Simulation summary

r2SCAN+rVV10 gives the (0 1 0) surface of Mg22SnTe24 in #38 a surface formation energy of 0.49 J/m2.

DFT-r2SCAN predicts that the (0 1 0) surface of Cs3AgCu2Te2S in #63 has a surface formation energy of 0.08 J/m2.

DFT-r2SCAN gives the (1 0 0) surface of Hf8O15 in #1 a surface formation energy of 1.35 J/m2.

DFT-r2SCAN gives the (20-21) surface of PmAl3 in P63/mmc a surface formation energy of 1.30 J/m2.

DFT-r2SCAN gives the (010) surface of Gd3SiON3H2 in Cmc21 a surface formation energy of 1.09 J/m2.

DFT-r2SCAN predicts that the (20-1) surface of Bi5Ti2Ta15Nb2O54 in P1 has a surface formation energy of 0.88 J/m2.

DFT-r2SCAN predicts that the (221) surface of Mo2Ga3 in P4/mbm (remark: perhaps lowered by a distortion) has a surface formation energy of 1.08 J/m2.

DFT-r2SCAN predicts that the (0001) surface of CuZnRhO3 in R3m (remark: may be polar) has a surface formation energy of 1.73 J/m2.

DFT-r2SCAN predicts that the (010) surface of NiGa16TiSn6O40 in P1 (no spin) has a surface formation energy of 1.06 J/m2.

DFT-r2SCAN predicts that the (001) surface of BaSr2BiI2Br in P4/mmm has a surface formation energy of 0.22 J/m2.

DFT-r2SCAN gives the (01-12) surface of BeAl2O4 in #148 a surface formation energy of 1.66 J/m2.

DFT-r2SCAN gives the (0001) surface of Au2Ti4N3 in #164 a surface formation energy of 0.99 J/m2.